Relaxed structures from a DFT study of interstitial O at the 90° Shockley partial in Ge (Fd-3m)

They can include metastable forms and reference structures, such as a clean host or a free molecule. Learned potentials proposed many of the starting structures, and made any amorphous part.

The defect in the dipole's cell (Ge576O), relaxed in r2SCAN:
577
Lattice="19.6666 -19.7399 -0.006 21.9507 19.7399 -0.0039 0 0 16.0607" pbc="T T T"
Ge 17.184 -13.56 0.049
Ge 24.107 -13.555 0.039
Ge 19.496 -12.737 0.038
Ge 26.373 -12.685 0.027
Ge 12.454 -10.28 0.035
Ge 14.794 -9.447 -0.002
Ge 32.052 6.096 0.02
Ge 34.404 6.955 0.045
Ge 29.751 10.291 0.031
Ge 15.837 12.698 0.039
Ge 22.711 12.746 0.04
Ge 18.107 13.56 0.042
Ge 25.022 13.569 0.048
Ge 21.939 -16.854 0.103
Ge 17.289 -16.023 0.093
Ge 7.798 -6.944 0.056
Ge 10.13 -6.04 0.05
Ge 10.119 -3.517 0.072
Ge 33.179 -2.971 0.135
Ge 5.275 -2.867 0.117
Ge 36.935 2.864 0.105
Ge 9.039 3.029 0.115
Ge 4.541 3.731 0.102
Ge 18.01 16.01 0.098
Ge 24.919 16.03 0.097
Ge 20.276 16.863 0.109
Ge 39.625 -0.416 0.203
Ge 2.586 0.425 0.207
Ge 4.94 -0.407 0.271
Ge 37.267 0.403 0.284
Ge 9.486 0.651 0.549
Ge 32.751 -0.576 0.599
O 32.343 2.587 1.131
Ge 30.365 -0.617 1.489
Ge 11.861 0.668 1.49
Ge 16.446 -0.414 1.76
Ge 23.403 -0.403 1.818
Ge 18.807 0.413 1.821
Ge 25.766 0.424 1.753
Ge 29.776 -10.224 1.933
Ge 32.089 -7.088 1.93
Ge 25.233 -6.983 1.936
Ge 20.666 -6.16 1.939
Ge 27.534 -6.175 1.913
Ge 20.777 -3.698 1.896
Ge 27.598 -3.734 1.871
Ge 13.729 -3.628 1.897
Ge 29.908 -3.007 1.856
Ge 16.132 -2.863 1.889
Ge 23.11 -2.855 1.883
Ge 19.096 2.866 1.884
Ge 26.08 2.873 1.877
Ge 12.306 3.049 1.862
Ge 28.485 3.644 1.861
Ge 21.427 3.709 1.893
Ge 14.618 3.755 1.874
Ge 28.538 6.127 1.944
Ge 14.677 6.194 1.917
Ge 21.54 6.171 1.937
Ge 16.978 6.996 1.939
Ge 23.87 6.999 1.945
Ge 10.12 7.102 1.934
Ge 12.432 10.237 1.939
Ge 15.996 -12.742 2.049
Ge 22.957 -12.729 2.04
Ge 15.973 -10.269 2.01
Ge 22.919 -10.273 1.992
Ge 18.302 -9.452 1.995
Ge 11.288 -9.422 2.044
Ge 25.21 -9.429 1.979
Ge 18.336 -6.986 1.95
Ge 11.303 -6.911 2.045
Ge 34.36 -6.244 2.045
Ge 13.663 -6.114 1.958
Ge 7.85 6.258 2.046
Ge 30.898 6.919 2.045
Ge 17 9.441 1.984
Ge 30.919 9.431 2.043
Ge 23.905 9.464 1.993
Ge 19.291 10.283 1.994
Ge 26.234 10.283 2.005
Ge 19.254 12.738 2.046
Ge 26.211 12.756 2.049
Ge 18.481 -16.849 2.114
Ge 20.772 -16.017 2.101
Ge 13.67 -13.58 2.068
Ge 20.664 -13.561 2.052
Ge 6.586 -6.143 2.069
Ge 34.303 -3.812 2.121
Ge 6.506 -3.668 2.11
Ge 36.548 -2.932 2.128
Ge 8.825 -2.767 2.12
Ge 5.688 2.897 2.12
Ge 35.76 3.688 2.115
Ge 7.909 3.826 2.111
Ge 21.546 13.57 2.055
Ge 21.439 16.027 2.108
Ge 23.729 16.859 2.114
Ge 1.473 -0.417 2.208
Ge 40.741 0.426 2.203
Ge 36.217 -0.499 2.332
Ge 6.05 0.446 2.302
Ge 8.429 -0.324 2.486
Ge 33.549 2.636 2.452
Ge 33.865 0.213 2.606
Ge 12.927 -0.311 3.572
Ge 29.29 0.33 3.569
Ge 26.888 -0.41 3.738
Ge 15.325 0.425 3.743
Ge 19.928 -0.418 3.834
Ge 22.281 0.428 3.832
Ge 28.627 -9.446 3.943
Ge 28.628 -7.028 3.925
Ge 30.942 -6.327 3.924
Ge 24.118 -6.144 3.939
Ge 30.941 -3.927 3.889
Ge 17.283 -3.697 3.903
Ge 24.223 -3.684 3.894
Ge 19.643 -2.872 3.899
Ge 26.542 -2.857 3.87
Ge 12.559 -2.76 3.896
Ge 29.672 2.776 3.868
Ge 15.667 2.871 3.873
Ge 22.564 2.883 3.893
Ge 17.985 3.696 3.895
Ge 24.925 3.708 3.89
Ge 11.255 3.933 3.894
Ge 18.09 6.155 3.941
Ge 25.026 6.175 3.946
Ge 11.26 6.334 3.93
Ge 13.575 7.036 3.928
Ge 20.4 6.995 3.95
Ge 13.578 9.455 3.949
Ge 26.371 -12.689 4.042
Ge 19.465 -10.272 4.008
Ge 26.338 -10.256 3.991
Ge 14.797 -9.446 4.014
Ge 21.776 -9.444 3.995
Ge 14.826 -6.962 3.97
Ge 21.808 -6.983 3.951
Ge 17.18 -6.163 3.953
Ge 27.38 6.975 3.959
Ge 20.433 9.455 3.997
Ge 27.411 9.46 4.007
Ge 15.869 10.263 3.996
Ge 22.743 10.284 4.006
Ge 29.751 10.294 4.046
Ge 21.937 -16.855 4.118
Ge 17.311 -16.018 4.125
Ge 17.187 -13.557 4.066
Ge 24.104 -13.558 4.054
Ge 19.499 -12.734 4.053
Ge 12.458 -10.278 4.051
Ge 7.798 -6.942 4.071
Ge 10.131 -6.039 4.065
Ge 10.119 -3.516 4.087
Ge 5.275 -2.866 4.131
Ge 36.965 2.876 4.143
Ge 9.038 3.029 4.13
Ge 4.54 3.729 4.116
Ge 32.087 6.056 4.071
Ge 34.416 6.958 4.071
Ge 15.839 12.696 4.052
Ge 22.711 12.746 4.055
Ge 18.11 13.552 4.068
Ge 25.022 13.57 4.063
Ge 18.017 15.999 4.135
Ge 24.92 16.031 4.112
Ge 20.279 16.862 4.129
Ge 33.172 -3.072 4.165
Ge 39.646 -0.415 4.228
Ge 2.585 0.424 4.222
Ge 32.105 3.54 4.201
Ge 4.94 -0.407 4.286
Ge 37.298 0.411 4.302
Ge 32.733 -0.711 4.626
Ge 9.485 0.652 4.563
Ge 30.341 -0.666 5.501
Ge 11.861 0.668 5.505
Ge 16.446 -0.414 5.775
Ge 23.402 -0.403 5.833
Ge 18.806 0.414 5.835
Ge 25.763 0.426 5.768
Ge 29.775 -10.225 5.949
Ge 32.088 -7.09 5.946
Ge 27.529 -6.186 5.929
Ge 20.777 -3.699 5.911
Ge 27.584 -3.747 5.887
Ge 13.73 -3.627 5.912
Ge 29.896 -3.045 5.875
Ge 16.133 -2.863 5.904
Ge 23.111 -2.855 5.898
Ge 19.096 2.866 5.898
Ge 26.078 2.876 5.89
Ge 12.304 3.049 5.876
Ge 28.484 3.641 5.88
Ge 21.429 3.709 5.904
Ge 14.615 3.755 5.888
Ge 14.676 6.194 5.931
Ge 10.12 7.101 5.95
Ge 15.973 -10.27 6.027
Ge 22.918 -10.274 6.008
Ge 18.303 -9.452 6.011
Ge 25.209 -9.433 5.994
Ge 18.336 -6.987 5.966
Ge 25.229 -6.988 5.952
Ge 20.667 -6.161 5.954
Ge 13.663 -6.113 5.973
Ge 28.544 6.126 5.961
Ge 21.54 6.171 5.952
Ge 16.976 6.997 5.954
Ge 23.869 6.999 5.958
Ge 16.999 9.441 5.999
Ge 23.905 9.464 6.007
Ge 12.431 10.236 5.955
Ge 19.291 10.279 6.012
Ge 26.234 10.284 6.019
Ge 18.496 -16.848 6.138
Ge 20.782 -16.015 6.122
Ge 13.676 -13.588 6.087
Ge 20.665 -13.56 6.068
Ge 16 -12.744 6.068
Ge 22.957 -12.729 6.055
Ge 11.288 -9.419 6.059
Ge 11.304 -6.909 6.06
Ge 34.367 -6.27 6.071
Ge 6.585 -6.141 6.083
Ge 6.506 -3.666 6.125
Ge 36.524 -2.895 6.137
Ge 8.826 -2.766 6.135
Ge 5.688 2.897 6.135
Ge 35.716 3.675 6.132
Ge 7.909 3.826 6.126
Ge 7.849 6.257 6.061
Ge 30.902 6.928 6.055
Ge 30.918 9.437 6.055
Ge 19.257 12.732 6.067
Ge 26.211 12.757 6.064
Ge 21.546 13.571 6.071
Ge 21.442 16.027 6.126
Ge 23.732 16.859 6.13
Ge 34.311 -3.846 6.151
Ge 1.48 -0.417 6.228
Ge 40.754 0.428 6.226
Ge 33.398 2.774 6.203
Ge 36.169 -0.44 6.326
Ge 6.05 0.446 6.317
Ge 8.43 -0.323 6.501
Ge 33.785 0.323 6.53
Ge 12.927 -0.31 7.587
Ge 29.282 0.319 7.582
Ge 19.926 -0.419 7.849
Ge 26.881 -0.415 7.752
Ge 15.325 0.426 7.757
Ge 22.278 0.428 7.846
Ge 28.632 -7.025 7.941
Ge 30.947 -6.324 7.942
Ge 30.949 -3.922 7.909
Ge 17.282 -3.698 7.918
Ge 24.22 -3.686 7.91
Ge 19.643 -2.873 7.914
Ge 26.538 -2.861 7.886
Ge 12.559 -2.76 7.911
Ge 29.646 2.772 7.887
Ge 15.663 2.872 7.886
Ge 22.56 2.883 7.906
Ge 17.979 3.697 7.906
Ge 24.92 3.71 7.901
Ge 11.256 3.932 7.91
Ge 11.261 6.334 7.946
Ge 13.575 7.035 7.944
Ge 19.465 -10.273 8.024
Ge 26.34 -10.254 8.006
Ge 14.795 -9.447 8.029
Ge 21.776 -9.445 8.01
Ge 28.63 -9.443 7.959
Ge 14.825 -6.962 7.985
Ge 21.807 -6.984 7.967
Ge 17.179 -6.164 7.968
Ge 24.117 -6.145 7.954
Ge 18.088 6.156 7.955
Ge 25.025 6.176 7.959
Ge 20.398 6.994 7.964
Ge 27.378 6.978 7.971
Ge 13.578 9.454 7.965
Ge 20.432 9.453 8.013
Ge 27.41 9.463 8.02
Ge 15.872 10.255 8.018
Ge 22.742 10.286 8.02
Ge 21.944 -16.854 8.137
Ge 17.299 -16.019 8.132
Ge 17.189 -13.558 8.082
Ge 24.106 -13.557 8.07
Ge 19.5 -12.735 8.069
Ge 26.372 -12.688 8.058
Ge 12.455 -10.28 8.065
Ge 7.797 -6.938 8.084
Ge 10.13 -6.038 8.08
Ge 10.119 -3.515 8.102
Ge 5.276 -2.865 8.147
Ge 9.038 3.029 8.146
Ge 32.085 3.529 8.125
Ge 4.545 3.731 8.134
Ge 32.075 6.053 8.076
Ge 34.409 6.955 8.081
Ge 29.749 10.299 8.058
Ge 15.843 12.686 8.077
Ge 22.711 12.747 8.07
Ge 18.106 13.565 8.079
Ge 25.022 13.572 8.077
Ge 18.006 16.019 8.14
Ge 24.921 16.032 8.128
Ge 20.275 16.864 8.141
Ge 33.17 -3.027 8.157
Ge 39.632 -0.414 8.236
Ge 2.591 0.425 8.241
Ge 36.946 2.875 8.151
Ge 4.944 -0.405 8.303
Ge 37.277 0.414 8.309
Ge 32.727 -0.648 8.601
Ge 9.486 0.652 8.579
Ge 30.344 -0.657 9.518
Ge 11.861 0.668 9.521
Ge 16.444 -0.414 9.789
Ge 23.397 -0.405 9.847
Ge 18.804 0.413 9.85
Ge 25.757 0.424 9.782
Ge 27.531 -6.183 9.944
Ge 20.775 -3.7 9.926
Ge 27.588 -3.744 9.903
Ge 13.729 -3.628 9.927
Ge 29.901 -3.038 9.891
Ge 16.132 -2.863 9.919
Ge 23.108 -2.857 9.914
Ge 19.086 2.866 9.908
Ge 26.062 2.875 9.903
Ge 12.306 3.049 9.892
Ge 28.465 3.644 9.894
Ge 21.413 3.71 9.911
Ge 14.618 3.755 9.905
Ge 14.677 6.194 9.948
Ge 15.972 -10.271 10.041
Ge 22.919 -10.274 10.023
Ge 29.776 -10.224 9.965
Ge 18.301 -9.453 10.026
Ge 25.209 -9.432 10.009
Ge 32.089 -7.089 9.963
Ge 18.335 -6.988 9.981
Ge 25.23 -6.987 9.967
Ge 20.665 -6.161 9.97
Ge 13.663 -6.113 9.988
Ge 28.537 6.129 9.973
Ge 21.536 6.17 9.964
Ge 16.978 6.994 9.972
Ge 23.865 7.003 9.969
Ge 10.12 7.102 9.966
Ge 17.001 9.438 10.02
Ge 23.903 9.467 10.02
Ge 12.433 10.236 9.971
Ge 19.29 10.284 10.027
Ge 26.231 10.29 10.029
Ge 18.488 -16.848 10.147
Ge 20.777 -16.017 10.134
Ge 13.671 -13.585 10.098
Ge 20.665 -13.56 10.083
Ge 15.997 -12.744 10.082
Ge 22.958 -12.729 10.071
Ge 11.287 -9.419 10.072
Ge 11.303 -6.909 10.074
Ge 34.361 -6.249 10.079
Ge 6.584 -6.137 10.096
Ge 6.507 -3.664 10.139
Ge 33.382 2.774 10.136
Ge 35.703 3.679 10.136
Ge 7.912 3.826 10.143
Ge 7.85 6.258 10.077
Ge 30.896 6.933 10.062
Ge 30.915 9.441 10.065
Ge 19.254 12.74 10.079
Ge 26.21 12.761 10.077
Ge 21.546 13.571 10.086
Ge 21.439 16.028 10.14
Ge 23.729 16.859 10.145
Ge 34.3 -3.818 10.152
Ge 36.521 -2.886 10.152
Ge 8.827 -2.766 10.15
Ge 1.474 -0.417 10.24
Ge 40.744 0.428 10.236
Ge 5.691 2.897 10.152
Ge 36.161 -0.433 10.341
Ge 6.052 0.446 10.335
Ge 8.431 -0.323 10.517
Ge 33.778 0.334 10.534
Ge 12.928 -0.311 11.603
Ge 29.274 0.324 11.595
Ge 26.876 -0.415 11.765
Ge 15.326 0.425 11.773
Ge 30.953 -3.918 11.925
Ge 17.281 -3.698 11.933
Ge 24.22 -3.686 11.925
Ge 19.641 -2.874 11.929
Ge 26.538 -2.861 11.901
Ge 12.559 -2.76 11.927
Ge 19.923 -0.42 11.864
Ge 22.275 0.426 11.86
Ge 29.625 2.779 11.893
Ge 15.667 2.871 11.903
Ge 22.534 2.882 11.911
Ge 17.986 3.694 11.926
Ge 24.879 3.715 11.896
Ge 11.258 3.933 11.926
Ge 19.464 -10.273 12.038
Ge 26.341 -10.253 12.022
Ge 14.794 -9.447 12.043
Ge 21.775 -9.445 12.025
Ge 28.631 -9.441 11.975
Ge 14.825 -6.963 12
Ge 21.807 -6.985 11.982
Ge 28.633 -7.023 11.956
Ge 30.948 -6.32 11.958
Ge 17.178 -6.164 11.983
Ge 24.117 -6.145 11.97
Ge 18.09 6.153 11.973
Ge 25.016 6.18 11.969
Ge 11.261 6.335 11.961
Ge 13.576 7.037 11.961
Ge 20.4 6.993 11.979
Ge 27.367 6.991 11.976
Ge 13.579 9.456 11.982
Ge 20.434 9.453 12.026
Ge 27.405 9.471 12.03
Ge 15.869 10.266 12.031
Ge 22.744 10.285 12.036
Ge 21.941 -16.854 12.15
Ge 17.295 -16.018 12.142
Ge 17.187 -13.557 12.096
Ge 24.106 -13.557 12.085
Ge 19.499 -12.735 12.084
Ge 26.373 -12.687 12.073
Ge 12.454 -10.279 12.079
Ge 7.796 -6.934 12.097
Ge 10.131 -6.038 12.095
Ge 10.12 -3.516 12.118
Ge 32.074 3.541 12.062
Ge 4.542 3.73 12.148
Ge 32.069 6.063 12.078
Ge 34.406 6.957 12.092
Ge 29.744 10.307 12.066
Ge 15.836 12.701 12.089
Ge 22.712 12.746 12.085
Ge 18.104 13.569 12.093
Ge 25.023 13.57 12.093
Ge 24.92 16.031 12.142
Ge 33.172 -3.016 12.173
Ge 5.276 -2.867 12.163
Ge 39.629 -0.413 12.249
Ge 36.939 2.878 12.157
Ge 9.04 3.03 12.162
Ge 18.002 16.022 12.154
Ge 20.272 16.865 12.156
Ge 4.941 -0.407 12.318
Ge 2.586 0.424 12.254
Ge 37.274 0.419 12.322
Ge 32.726 -0.637 12.616
Ge 9.487 0.652 12.595
Ge 30.342 -0.651 13.527
Ge 11.862 0.668 13.536
Ge 16.446 -0.414 13.806
Ge 25.754 0.42 13.797
Ge 28.364 3.665 13.846
Ge 20.774 -3.7 13.941
Ge 27.591 -3.742 13.918
Ge 13.729 -3.628 13.943
Ge 29.904 -3.033 13.907
Ge 16.132 -2.863 13.935
Ge 23.106 -2.858 13.928
Ge 23.395 -0.407 13.862
Ge 18.807 0.412 13.867
Ge 19.095 2.864 13.93
Ge 26.002 2.876 13.889
Ge 12.307 3.049 13.908
Ge 21.426 3.708 13.937
Ge 14.619 3.755 13.92
Ge 22.919 -10.274 14.038
Ge 29.776 -10.222 13.98
Ge 18.301 -9.452 14.04
Ge 25.21 -9.431 14.025
Ge 32.089 -7.084 13.98
Ge 18.335 -6.987 13.996
Ge 25.231 -6.986 13.982
Ge 20.665 -6.162 13.985
Ge 27.532 -6.181 13.959
Ge 13.662 -6.113 14.003
Ge 28.521 6.142 13.975
Ge 14.678 6.194 13.962
Ge 21.539 6.17 13.982
Ge 16.978 6.996 13.985
Ge 23.868 6.999 13.989
Ge 10.121 7.103 13.981
Ge 17 9.441 14.031
Ge 23.905 9.464 14.038
Ge 12.433 10.24 13.987
Ge 19.291 10.282 14.039
Ge 26.234 10.285 14.049
Ge 20.775 -16.017 14.148
Ge 13.671 -13.58 14.11
Ge 20.664 -13.56 14.098
Ge 15.997 -12.742 14.096
Ge 22.957 -12.729 14.086
Ge 15.972 -10.269 14.056
Ge 11.285 -9.421 14.087
Ge 11.303 -6.91 14.09
Ge 34.358 -6.239 14.096
Ge 6.586 -6.143 14.115
Ge 33.383 2.788 14.065
Ge 35.701 3.686 14.142
Ge 7.85 6.259 14.092
Ge 30.884 6.949 14.061
Ge 30.908 9.45 14.071
Ge 19.255 12.736 14.089
Ge 26.211 12.757 14.094
Ge 21.546 13.571 14.1
Ge 18.485 -16.849 14.158
Ge 34.295 -3.805 14.176
Ge 6.507 -3.668 14.156
Ge 36.518 -2.882 14.166
Ge 8.826 -2.767 14.165
Ge 5.689 2.897 14.167
Ge 7.91 3.827 14.157
Ge 21.44 16.028 14.152
Ge 23.73 16.859 14.159
Ge 1.472 -0.417 14.255
Ge 6.051 0.446 14.348
Ge 40.741 0.428 14.25
Ge 36.156 -0.427 14.353
Ge 8.43 -0.324 14.532
Ge 33.777 0.361 14.548
Ge 12.928 -0.311 15.618
Ge 29.28 0.331 15.603
Ge 26.885 -0.416 15.779
Ge 15.326 0.425 15.789
Ge 29.501 2.804 15.809
Ge 31.864 3.605 15.809
Ge 30.966 -3.897 15.943
Ge 17.282 -3.698 15.949
Ge 24.22 -3.686 15.94
Ge 19.643 -2.873 15.945
Ge 26.537 -2.86 15.915
Ge 12.559 -2.761 15.942
Ge 19.927 -0.419 15.881
Ge 22.28 0.427 15.878
Ge 15.668 2.871 15.919
Ge 22.559 2.882 15.942
Ge 17.985 3.696 15.942
Ge 24.917 3.709 15.939
Ge 11.257 3.932 15.94
Ge 26.343 -10.25 16.037
Ge 21.775 -9.445 16.04
Ge 28.633 -9.435 15.99
Ge 14.825 -6.962 16.016
Ge 21.806 -6.985 15.997
Ge 28.638 -7.015 15.972
Ge 30.953 -6.304 15.974
Ge 17.179 -6.164 15.998
Ge 24.117 -6.145 15.984
Ge 18.09 6.154 15.987
Ge 25.023 6.175 15.991
Ge 11.261 6.334 15.976
Ge 13.576 7.036 15.974
Ge 20.4 6.994 15.996
Ge 27.375 6.978 16.002
Ge 13.579 9.454 15.995
Ge 20.433 9.454 16.042
Ge 15.869 10.264 16.043
Ge 19.463 -10.274 16.053
Ge 27.41 9.462 16.052
Ge 22.744 10.284 16.052
